Within r²SCAN+rVV10, HoLuS3 (R3, no. 146) is found to have a mass per unit volume of 5.79 g/cm3. Ti3Sb (Pm-3n) was studied in GGA-PBE, where its mass per unit volume equals 6.20 g/cm3, its formation energy ΔEcp relative to the most competing phases equals -26 meV per atom, its cohesive energy Ec equals 5.01 eV/atom and its DOS at the Fermi level equals 1.83 per eV per atom. Within r²SCAN, UTi4C2N3 (R-3m) is found to have a mass per unit volume of 7.77 g/cm3, a formation energy ΔEcp relative to the most competing phases of 34 meV per atom, a cohesive energy Ec of 6.85 eV/atom and a DOS at the Fermi level of 0.48 per eV per atom. Cr3GeO6 (P312, no. 149) was studied in r²SCAN+U, where its mass per unit volume equals 4.88 g/cm3 and its formation energy ΔEcp relative to the most competing phases equals 56 meV per atom. As4CeMg4 (C2/m, no. 12) was studied in GGA-PBE, where its mass per unit volume equals 3.95 g/cm3, its formation energy ΔEcp relative to the most competing phases equals 84 meV per atom and its cohesive energy Ec equals 3.18 eV/atom. Within r²SCAN, As2BaMn (Pmm2, no. 25) is found to have a mass per unit volume of 5.48 g/cm3, a formation energy ΔEcp relative to the most competing phases of 41 meV per atom, a cohesive energy Ec of 3.70 eV/atom and a DOS at the Fermi level of 0.10 per eV per atom. Fe2GaNi (P42/mmc, no. 131) was studied in GGA-PBE, where its mass per unit volume equals 8.35 g/cm3, its formation energy ΔEcp relative to the most competing phases equals 31 meV per atom, its cohesive energy Ec equals 4.47 eV/atom and its DOS at the Fermi level equals 0.71 per eV per atom. CaF4Pt (I4/mcm, no. 140) was studied in r²SCAN, where its mass per unit volume equals 6.29 g/cm3, its formation energy ΔEcp relative to the most competing phases equals 97 meV per atom and its cohesive energy Ec equals 4.57 eV/atom. Ba2Cl6Yb (P-3m1, no. 164) was studied in r²SCAN+rVV10, where its mass per unit volume equals 4.12 g/cm3, its formation energy ΔEcp relative to the most competing phases equals 45 meV per atom and its cohesive energy Ec equals 4.49 eV/atom. Eu2HfMgO6 (R3, no. 146) was studied in r²SCAN, where its mass per unit volume equals 7.76 g/cm3 and its cohesive energy Ec equals 6.18 eV/atom. Cr2MoO8V (P1, no. 1) was studied in r²SCAN+U, where its mass per unit volume equals 4.43 g/cm3 and its formation energy ΔEcp relative to the most competing phases equals 59 meV per atom. I3Mo (P63/mcm, no. 193) was studied in r²SCAN+U+rVV10, where its mass per unit volume equals 5.28 g/cm3.